DFT results

When Mg<sub>3</sub>Co<sub>2</sub>Sc<sub>2</sub>O<sub>8</sub> (C2/m) (ion: Cu, by: interstitial, directions: 1) is calculated with HSE06 (on a learned potential's structures, which DFT didn't relax again where its forces were small, with any size correction from that potential's own relaxations, and in HSE06's lattice) (remark: here with no correction for the supercell's size), the HSE06 migration barrier of interstitial Cu along the lowest-energy path is 5.36 eV.

When Ni<sub>2</sub>CuSi (P4/mmm) is calculated with RPA on RPBE's orbitals, for r²SCAN's lowest face, the γ<sub>RPA</sub> is 1.74 J/m².

When YMoS3 (P-31m) is calculated with r2SCAN meta-GGA, the E<sub>form</sub> is -1.4 eV/atom.

We ran r2SCAN meta-GGA on AcB<sub>6</sub> (P-6m2) and found that its E<sub>form</sub> is -0.1 eV/atom.

We ran r2SCAN meta-GGA on the (001) face of LuTi<sub>2</sub>N<sub>2</sub> (Immm) and found that its surface formation energy is 1.9 J/m².

When the (001) surface of Ba2MgGe2O7 (P-421m) is calculated with r²SCAN+rVV10, the surface formation energy is 1.0 J/m².

When Ag<sub>11</sub>V<sub>12</sub>O<sub>36</sub> (C2) is calculated with r²SCAN+U (remark: the magnetic order is undecided), the total magnetic moment per atom is 0.0 μB/atom.

We ran r²SCAN+rVV10 on the (211) face of Ba<sub>2</sub>Nb<sub>2</sub>O<sub>7</sub> (Imma) and found that its surface formation energy is 1.0 J/m².

We ran r2SCAN meta-GGA on Fe<sub>2</sub>AlC (P6<sub>3</sub>/mmc) and found that its V/N is 11 A^3/atom.

We ran r2SCAN meta-GGA on the (100) face of cubic NdNi4In (F-43m) (NSP calculation) and found that its surface formation energy is 1.5 J/m².

When Gd<sub>16</sub>CoSi<sub>7</sub>O<sub>40</sub> (P1) is calculated with HSE06 hybrid DFT, the calculated band gap E<sub>g</sub> is 3.0 eV.

When RbBaZrNbO<sub>6</sub> (F-43m) is calculated with r2SCAN meta-GGA, the hydrogenic donor binding energy is 0.3 meV and the effective static dielectric constant seen by a point charge is 222.8.

We ran r2SCAN meta-GGA on Pb3LaRhTi3O12 (R3) and found that its V/N is 12 A^3/atom.

We ran r2SCAN meta-GGA on MgGaON (Pca21) and found that its V/N is 12 A^3/atom.

We ran r2SCAN meta-GGA on the (010) surface of ZnBeSnSiN4 (Pc) and found that its valence band maximum below the vacuum level is 5.1 eV.

We ran r2SCAN meta-GGA on ScHf5N5 (C2/m) and found that its shear modulus G is 143 GPa and its E-modulus is 357 GPa.